First-principles data

formula & system & theory & remark & result \\
\hline
amorphous InGaZnO$_{4}$ cooled from the melt at 270 K/ps & O atom (of a hydroxyl; neighbours Ga at 1.88 Å (which has 4 O), In at 2.24 Å (6 O), Zn at 2.25 Å (5 O); H at 1.001 Å; 1.0 Å from the defect) at interstitial H (charge +1; as a hydroxyl; nearest metals Ga at 2.3 Å, Ga at 2.7 Å, Zn at 2.7 Å, In at 2.8 Å and Zn at 3.0 Å), 1 eV line broadening, absolute energy scale set by the measured peak of ZnO & r2SCAN with half a core hole & such values missed their lab check; a learned potential made the glass & onset energy of the oxygen K-edge NEXAFS spectrum at the 0.25 Mb level 533.79 eV; centroid energy of the O K-edge absorption spectrum between 528 and 548 eV 540.29 eV; O K-edge NEXAFS peak position (1st of 3) 536.0 eV; E$_{peak}$ (O K-edge XAS, 2nd of 3 peaks) 539.4 eV; O K-edge XANES peak position (peak 3 of 3) 541.5 eV \\
amorphous In-Ga-Zn oxide (In:Ga:Zn = 3:1:2) & O atom (of a hydroxyl; neighbours Zn at 2.11 Å (which has 4 O), In at 2.17 Å (5 O), In at 2.34 Å (6 O); H at 0.980 Å; 0.98 Å from the defect) at interstitial H (charge +1; as a hydroxyl; nearest metals Zn at 2.4 Å, In at 2.5 Å, Zn at 2.7 Å, In at 2.8 Å and Ga at 2.8 Å), 1 eV broadening, energy scale calibrated to ZnO's measured peak & LAK with a full core hole on r2SCAN geometries & such values missed their lab check; a learned potential made the glass & onset energy of the oxygen K-edge NEXAFS spectrum at the 0.25 Mb level 533.76 eV; centroid energy of the O K-edge absorption spectrum between 528 and 548 eV 538.74 eV; O K-edge NEXAFS peak position (1st of 2) 535.8 eV; E$_{peak}$ (O K-edge XAS, 2nd of 2 peaks) 538.2 eV \\